{"formula": "pristine Ru(0001) slab", "case": "band of the Mo-Cl stretch of Cl bonded to Mo and Ru (mixed with the Ru-Cl stretch of Cl bonded to Mo and Ru; one mode per cell) at the reacting site after the step MoO2Cl2 → MoOCl2* + O*, lateral cell size 1.0 nm²", "xc": "r²SCAN+rVV10", "remark": "not checked against measurements; the product may have lower forms", "infrared band strength per cell for out-of-plane polarisation [km/mol]": 2.4}
{"formula": "amorphous In-Ga-Zn oxide (In:Ga:Zn = 10:1:1)", "case": "In atom (bonded to 6 O at 2.08 to 2.30 Å), defect-free, quenched sample 4", "xc": "HSE06 on r²SCAN geometries", "remark": "such values missed their lab check, which had only other elements; a learned potential made the glass; the sign means little, as η is near 1", "quadrupole coupling constant C_Q of ¹¹⁵In [MHz]": 140}
{"formula": "BMe3 adsorbed on bare α-Al2O3(0001)", "case": "molecular adsorbate, areal density 0.73 nm⁻²", "xc": "r²SCAN+rVV10", "shortest bond length between an C atom of the adsorbate and an Al atom of the surface [Å]": 2.13, "shortest bond length between an B atom of the adsorbate and an O atom of the surface [Å]": 1.67, "largest B-C bond length change upon adsorption [Å]": 0.149, "largest C-H bond length change upon adsorption [Å]": 0.028}
{"formula": "dicobalt hexacarbonyl tert-butylacetylene adsorbed on α-quartz SiO2(0001) with 9.7 geminal silanols per nm²", "case": "coverage 0.70 per nm², intact", "xc": "r²SCAN+rVV10", "minimum non-bonding separation of adsorbate H from surface Si [Å]": 3.05}
{"formula": "amorphous HfO2 with 6.7 OH groups/nm²", "case": "surface O atom (bonded to Hf, and to Hf of the adsorbate; level with the adsorbate-free surface's top heavy atom) beside the adsorbed product of the step O-H* + HfCl4 → O-HfCl3* + HCl, adsorbed at a surface density of 0.84 × 10¹⁴ per cm²", "xc": "r²SCAN ΔSCF on r²SCAN+rVV10 geometries", "remark": "its lab check passed, but had no case like this; one small patch, and a learned potential made the glass; the product may have lower forms", "E_B(O 1s) (adsorbate-free surface E_vac = 0, calibrated to one experimental line) [eV]": 534.69, "XPS chemical shift of O 1s from the substrate component [eV]": 0.34, "initial-state contribution to the substrate-referenced oxygen 1s binding-energy shift [eV]": 0.07, "final-state (screening) contribution to the O 1s binding energy shift from the substrate line [eV]": 0.27}
{"formula": "amorphous InGaZnO4", "case": "Ga atom (bonded to 4 O; 2.96 Å from the defect) at an O vacancy (charge +2; the missing O was bonded to 2 In and 1 Zn; nearest metals In at 2.2 Å, Ga at 2.4 Å, Zn at 2.7 Å, Ga at 3.0 Å and In at 3.0 Å)", "xc": "HSE06 on r²SCAN geometries", "remark": "such values missed their lab check; a learned potential made the glass", "⁷¹Ga NMR quadrupolar coupling parameter C_Q [MHz]": 7.5}
{"formula": "amorphous hydrogenated silicon with 10 at.% hydrogen content (simulated as H12Si108)", "case": "one CH4 molecule", "xc": "transition-state theory on r²SCAN+rVV10", "remark": "not checked against measurements; a learned potential made the glass; uncertain by an order of magnitude or more; a real film may be far more permeable; in some cells a lower path may be missing, or what the saddle joins is unconfirmed, or the barrier is only a lower bound for its path, or one of the path's saddles is unconfirmed, so the barrier may be too low", "dilute-gas permeability at 25 °C (log10 of the value in mol/(m s Pa), median of 5 cells)": -96.4, "dilute-gas permeability at 200 °C (log10 of the value in mol/(m s Pa), median of 5 cells)": -66.5, "dilute-gas permeability at 400 °C (log10 of the value in mol/(m s Pa), median of 5 cells)": -51.2}
{"formula": "reaction Ti(CH3CH(CH2)CH3)(N(CH3)2)2Cl* → Ti(N(CH3)2)2Cl* + CH3CH(CH2)CH3* on Al-terminated Al3Ti(110)", "xc": "optB88-vdW//rev-vdW-DF2", "remark": "this method puts whole depositions too far uphill", "energy of reaction with all species adsorbed separately [eV]": -0.44}
{"formula": "zinc-blende SiGe", "sg": "F-43m", "case": "N on Si's site, an ordered alloy, charge 0, spin 1/2, about Td symmetry, nucleus: Ge with 4 Si at 2.40 to 2.43 Å, 4.1 Å from the atom with the most spin, mean of 12 alike", "xc": "r²SCAN on HSE06 geometries", "remark": "the isotropic part lacks core polarization", "isotropic component of the germanium-73 hyperfine tensor [MHz]": -9.33, "anisotropic ⁷³Ge hyperfine coupling constant b (A∥ = a + 2b) [MHz]": -0.50}
{"formula": "a-Ga-Zn-O (cation ratio Ga:Zn = 1:1)", "case": "Ga atom (with a share of the trapped electrons; neighbours O at 1.88, 1.90 and 1.94 Å; nearest metal Ga at 2.41 Å; 4.46 Å from the defect) at interstitial H (charge -1; as a hydroxyl; nearest metals Ga at 2.4 Å, Ga at 2.5 Å, Zn at 2.5 Å, Ga at 2.7 Å and Ga at 2.9 Å)", "xc": "LAK ΔSCF on r²SCAN geometries", "remark": "not checked against measurements; a learned potential made the glass; metals trap two of the electrons, and in HSE06 such forms are almost never as stable as charge +1; includes a lasting rearrangement of the glass; without the cell's charged background, about 0.2 eV higher per unit of positive charge", "core-electron binding energy shift ΔCEBE of Ga 2p from the Ga mean in the defect-free film [eV]": -0.13}
{"formula": "Ni-site Cu in amorphous Ni55W45", "case": "average over sites", "xc": "DFT (r2SCAN)", "remark": "this method missed its lab check; a learned potential made the glass; only 1 site gave a value; sites were chosen for an easy hop of the host's atom", "ΔE_a vs Ni self-diffusion, vacancy hop (barrier difference − binding) [eV]": 0.07}
{"formula": "polar orthorhombic (Pca21) ZrO2 with Ge on 6.25% of the cation sites and uncompensated vacancies on 1.56% of the O sites", "case": "stress-free, one quasi-random Zr30Ge2O63 cell", "xc": "r²SCAN+rVV10", "volume/cation [Å³]": 33.94, "average anion off-centering along the polar direction, relative to the fluorite sites [Å]": 0.243}
{"formula": "cyclo[CH(SiH3)CHCHCHCH](a) → cyclo[CH(SiH2)CHCHCHCH](a) + H(a) step on a Mo3Si(110) slab with Si termination", "xc": "harmonic transition-state theory on RPBE//rev-vdW-DF2", "200 °C forward rate constant, log10(k/s⁻¹)": 11.2, "300 °C forward rate constant, log10(k/s⁻¹)": 11.6, "400 °C forward rate constant, log10(k/s⁻¹)": 11.9, "log10 γ at 300 °C, γ = reaction probability per gas-surface collision": -2.1}
{"formula": "H-saturated Si(100)-2×1 (two H per dimer, one on each Si)", "case": "band of the antisymmetric deformation of CH3 bonded to N (mixed with the antisymmetric deformation of CH3 bonded to C; the lower in wavenumber of 2 such; one mode per cell) at the reacting site after the step Si-H* + Hf(NEtMe)4 → Si-NEtMe* + HfH(NEtMe)3, lateral cell size 1.2 nm²", "xc": "rev-vdW-DF2", "remark": "not checked against measurements; the product may have lower forms", "infrared band strength per cell for out-of-plane polarisation [km/mol]": 0.4}
{"formula": "Si28B6P4O75 glass (a borophosphosilicate with Si, B and P in the atomic proportions 14:3:2)", "case": "reaction P-O + NH3 → P-NH2 + H-O of one molecule with one P-O bond, one representative 1.57 Å P–O bond in a 138° P–O–Si linkage, with 4 O ligands on the attacked P and 1 P and 1 Si on the leaving O", "xc": "r²SCAN on r²SCAN+rVV10 geometries", "remark": "the same calculation in r2SCAN+rVV10 missed its lab check on reaction energies; the glass is a bond-switching model", "reaction energy relative to the gas-phase molecule and the pristine glass (negative = exothermic) [eV]": 0.55}
{"formula": "5-layer stack of MoS2 in AbA BcB CbC BcB CbC stacking", "case": "stacking written from the bottom layer up, anion sites capitalized", "xc": "optB86b-vdW", "remark": "not checked against measurements", "absolute VBM position (referenced to the vacuum above) [eV]": -5.524, "conduction-band minimum (CBM) measured from the upper-surface vacuum level [eV]": -4.548}
{"formula": "aqueous [CoF(OH)(H2O)4]", "case": "octahedral, quartet", "xc": "ωB97M-V/SMD//B3LYP-D4 with 12 explicit outer waters", "summed IAO partial charge of the outer waters [e]": -0.01}
{"formula": "Ni adatom on a free-standing 1T-HfS2 monolayer with a nearest-neighbour S divacancy across the layer, one vacancy in the top and one in the bottom face", "case": "TS for passing through the sheet", "xc": "r²SCAN+rVV10", "remark": "the spin state depends on the k-mesh", "site-projected moment of Ni (Hirshfeld scheme) [μ_B]": 0.02, "total spin moment M_tot [μ_B]": 2}
{"formula": "an isolated pair of neutral He and Xe atoms", "case": "lowest electronic state found, relative to the separate atoms", "xc": "scalar-relativistic CCSD(T)", "remark": "the same calculation in r2SCAN missed its lab check on noble gases' repulsion below 80 eV", "energy relative to the separated atoms at R = 1 Å [eV]": 33.05, "energy relative to the separated atoms at R = 1.1 Å [eV]": 24.08, "energy relative to the separated atoms at R = 1.2 Å [eV]": 17.93, "energy relative to the separated atoms at R = 1.3 Å [eV]": 13.47, "energy relative to the separated atoms at R = 1.4 Å [eV]": 10.13, "energy relative to the separated atoms at R = 1.5 Å [eV]": 7.597}
{"formula": "tetragonal CuHfSiAs", "sg": "P4/nmm, tetragonal", "case": "relaxed using the r2SCAN functional", "xc": "LAK", "specific Sharvin conductance, (001) plane [×10¹⁵ S/m²]": 0.130, "specific Sharvin conductance, (100) plane [×10¹⁵ S/m²]": 0.311, "specific Sharvin conductance, (110) plane [×10¹⁵ S/m²]": 0.272, "specific Sharvin conductance, (101) plane [×10¹⁵ S/m²]": 0.296, "specific Sharvin conductance, (111) plane [×10¹⁵ S/m²]": 0.266}
{"formula": "gas-phase reaction Zn(iBu)Cl → ZnCl + iBu", "xc": "a collision-limit estimate on ωB97M-V//PBE0-D3(BJ)", "remark": "not checked against measurements", "log10 of an upper bound on the high-pressure rate constant in s⁻¹ at 200 °C": -14.1, "log10 of an upper bound on the high-pressure rate constant in s⁻¹ at 300 °C": -8.2, "log10 of an upper bound on the high-pressure rate constant in s⁻¹ at 400 °C": -4.1}
{"formula": "solid Hf(C13H14Si)(NMe2)2 (C13H14Si has SMILES c1c[cH-]c([Si]2(c3cc[cH-]c3)CCC2)c1)", "case": "hypothetical molecular crystal, P-1, primitive cell containing 2 f.u., structure prototype: the Zr analog", "xc": "PBE0-D4//rev-vdW-DF2", "remark": "the same calculation in rev-vdW-DF2 missed its lab check on differences between like compounds", "ΔE_sub (static, no vibrations) [kJ mol⁻¹]": 103.9, "sublimation enthalpy at 298 K, estimated as the static lattice energy magnitude minus 2RT [kJ mol⁻¹]": 99.0, "DFT-D4 dispersion term in the electronic sublimation energy [kJ mol⁻¹]": 124.8}
{"formula": "dissociative attachment process e + HfCl2Br → Cl + HfClBr⁻ in the gas phase", "xc": "ωB97M-V//ωB97X-D3(BJ)", "remark": "not checked against measurements", "thermochemical threshold E_th(0 K) [eV]": 3.74}
{"formula": "zinc oxide", "case": "As at the O position, charge 0, spin 1/2, about Cs symmetry, nucleus: O with 4 Zn at 1.96 to 1.98 Å, 3.3 Å from the atom with the most spin, mean of 2 alike", "xc": "PBEsol on HSE06 geometries", "¹⁷O Fermi contact term [MHz]": -8.27, "¹⁷O dipolar hyperfine coupling T (A∥ = a_iso + 2T) [MHz]": -4.72, "¹⁷O quadrupole coupling constant [MHz]": -0.90, "spin density integrated over the atom's Voronoi cell [electrons]": 0.030}